Calculated properties

At the r2SCAN + dilute-defect thermodynamics level, LuSi (Cmcm, orthorhombic) (off-stoichiometric, +0.2 at.% Lu) (remark: this method missed its lab check on diffusion in compounds) shows an effective activation energy at 300 °C of diffusion by the Lu vacancy, formation plus migration (along c) of 6.11 eV, an effective activation energy at 300 °C of diffusion by the Si vacancy, formation plus migration (along c) of 1.26 eV, an effective activation energy at 300 °C of diffusion by the Lu antisite-vacancy pair, formation plus migration (along c) of 2.34 eV, an effective activation energy at 300 °C of diffusion by the divacancy, formation plus migration (along c) of 4.86 eV, an effective activation energy at 300 °C of diffusion by the Lu interstitial, formation plus migration (along c) of 6.25 eV and an effective activation energy at 300 °C of diffusion by the Si interstitial, formation plus migration (along c) of 6.19 eV.